{"compound": "a-InGaZnO4 (low density, 5.24 g/cc)", "system": "H atom (neighbours Zn at 1.64 Å (which has 3 O), Zn at 1.78 Å (4 O); nearest O at 2.50 and 2.72 Å) at an O vacancy holding one H (charge 0; as H on metal; the missing O was bonded to 1 Ga and 2 Zn; nearest metals Ga at 1.8 Å, Zn at 1.9 Å, Zn at 2.1 Å, Zn at 2.8 Å and Zn at 3.8 Å)", "method": "r2SCAN meta-GGA", "remark": "a learned potential made the glass; it may ionize in a larger cell; this form is never the stable one in HSE06", "net s spin on the atom (in its PAW sphere) [electrons]": 0.026}
{"compound": "4H-silicon carbide", "space_group": "P63mc", "system": "Sb(C), 4H phase, 1×10²⁰ cm⁻³ defects on C h sites, charge state +1, without free-carrier scattering, orientationally averaged", "method": "PBEsol (partly with r²SCAN force constants) + T-matrix and Boltzmann transport", "remark": "the same calculation in r2SCAN missed its lab check on dopants that give free carriers; from a small supercell, whose images affect the defect strongly", "lattice thermal conductivity at 300 K (with only the defect's mass change) [W/(m K)]": 148}